We ran r²SCAN on rhombohedral Zr8O2N3 (01-12) (R-3m, No. 166) (remark: on the Zr2N side of (01−12), with the saddle 0.09 eV below the gas) and found that its r2SCAN H2(g) dissociative chemisorption barrier is 0 eV.

When Mg2Si (Fm-3m) is calculated with r2SCAN+rVV10, the elongation of the equilibrium crystal shape is 1, the flatness of the Wulff construction is 1, the weighted surface energy of the Wulff shape is 0.766 J m-2, the energy of formation of a 5 nm nanocrystal is -0.057 eV atom⁻¹ and the sphericity of the Wulff shape is 0.85.

We ran r2SCAN+rVV10 on BeCdSn2As4 (I-42m) and found that its compression modulus is 65 GPa.

When orthorhombic Mg2Ag5Al (Pbam, No. 55) is calculated with LDA, the atomic volume is 16.1 Å³/atom.

When hexagonal Sc3Ir2In3 (P-62m, No. 189) is calculated with r2SCAN, with faces that a learned potential relaxed and DFT didn't, the formation energy of a 5 nm nanoparticle from MLIP-relaxed slabs (no DFT relaxation) is -0.514 eV atom⁻¹.

When cubic KTaO3 (100) (Pm-3m, No. 221) is calculated with r2SCAN+rVV10, the γ_surf is 1.13 J m-2.

We ran the study of a defect in HSE06 (with r2SCAN+rVV10's lattice and size correction) on W on Nb's site in NbOBr2Cl (C2) and found that its acceptor transition level of the defect above the valence band maximum (HSE06) is 3.00 eV, its distance of the deepest charge transition level from the closer band edge, calculated with HSE06 is 1.59 eV and its HSE06 dopant donor ionization energy E_C − E_D is 1.59 eV.

We ran r²SCAN on Ruddlesden-Popper Ba2ZrO4 (001) (I4/mmm, No. 139) and found that its ΔE_ads(H2O) at the r²SCAN level is -0.98 eV.

We ran r²SCAN on rhombohedral Co2Cu3 (R-3m, No. 166) and found that its mean energy for a set of vacant lattice sites is 1.44 eV.

When tetragonal Sr2ZnWO6 (101) (I4/m, No. 87) is calculated with r²SCAN, the γ_surf is 1.05 J m-2.

We ran r²SCAN on monoclinic B4C (Cm, No. 8) and found that its minimum directional electron effective mass is 0.45 mₑ, its heaviest principal electron mass is 1.28 mₑ, its CB to CB+1 separation ΔE at the CBM k-point is 0.98 eV, its smallest splitting between the lowest and next conduction bands near the conduction band minimum is 0.38 eV, its magnitude of the exchange splitting of the conduction band edge is 0.00 eV and its smallest principal effective mass of holes is 0.37 mₑ.

We ran HSE06+D3 on SrBiSe2F (P4/nmm) and found that its computed lowest direct bandgap is 0.91 eV, its computed fundamental gap including spin–orbit effects is 0.39 eV, its density is 6.54 g cm⁻³ and its energy above the convex hull of competing phases is 18 meV atom⁻¹.